formula & symmetry & method & mixing enthalpy with respect to P4/mmm TiRhCo2 and P4/mmm TiRhNi2 [meV/atom] & polycrystalline Poisson's ratio ν (Hill average) & v_L (polycrystal) [km/s] & transverse sound velocity v_t of the polycrystalline aggregate [km/s] & elastic-constant Debye temperature T_D [K] \\
\hline
Ti2Rh2CoNi3 & Fmmm & DFT (PBEsol) & 5.04 & 0.281 & 6.368 & 3.513 & 507.4 \\